[r2SCAN] Mg2 Pd5 Sb1 (space group Pbam): DOS(E_F) = 0.39 per eV per atom
[r²SCAN+rVV10] Ba3 Cl2 Ir1 (space group C2/m): DOS(E_F) = 0.65 per eV per atom
[r2SCAN] B2 Ir1 Pt2 (space group C2/m): DOS(E_F) = 0.28 per eV per atom
[r2SCAN] Mn1 Zn1 Zr2 (space group P4/mmm): DOS(E_F) = 0.92 per eV per atom
[r2SCAN] Ag2 Cu5 (space group I4/mmm): DOS(E_F) = 0.28 per eV per atom
[r2SCAN] Fe2 Mo1 Ni9 (space group P4/mmm): DOS(E_F) = 0.65 per eV per atom
[r2SCAN] Ge2 Pt7 Sn2 Y1 (space group I4/mmm): DOS(E_F) = 0.30 per eV per atom
[r2SCAN] B2 Co1 Mn1 (space group Pmc21): DOS(E_F) = 0.39 per eV per atom
[r2SCAN] MnCo3H4 (space group Pm-3m): DOS(E_F) = 0.24 per eV per atom
[r2SCAN] Fe5 Ga1 Ni6 (space group Immm): DOS(E_F) = 0.56 per eV per atom
[r2SCAN] Fe3 Mg1 Rh4 (space group Pmmm): DOS(E_F) = 0.29 per eV per atom
[r2SCAN] P1 Ru1 Ta1 (space group Pnma): DOS(E_F) = 0.20 per eV per atom
[r2SCAN] Ga2 La8 Si1 (space group C2/m): DOS(E_F) = 0.92 per eV per atom
[r2SCAN] Mg2 Sc3 Zr3 (space group Immm): DOS(E_F) = 0.60 per eV per atom
[r2SCAN] Y5 Zr1 (space group Cmmm): DOS(E_F) = 0.91 per eV per atom
[r2SCAN] YMg14Fe (space group Amm2): DOS(E_F) = 0.47 per eV per atom
[r2SCAN] Au3 Ga1 Sr3 (space group C2/m): DOS(E_F) = 0.60 per eV per atom
[r2SCAN] Ca3 Cu4 Zn4 (space group I-43m): DOS(E_F) = 0.37 per eV per atom
[r2SCAN] Y2Zn3Al (space group Fmmm): DOS(E_F) = 0.53 per eV per atom
[r2SCAN] B3 Ir2 Mg4 (space group C2/m): DOS(E_F) = 0.27 per eV per atom
[r2SCAN] Au6 Ba2 In1 Si1 (space group R-3m): DOS(E_F) = 0.34 per eV per atom
[r2SCAN] Hf2 Ir3 Mg1 (space group P4/mmm): DOS(E_F) = 0.36 per eV per atom
[r2SCAN] Sr3Ni2 (space group Cmmm): DOS(E_F) = 0.57 per eV per atom
[r2SCAN] Ag1 Ba2 Ge4 Zn3 (space group P-4m2): DOS(E_F) = 0.31 per eV per atom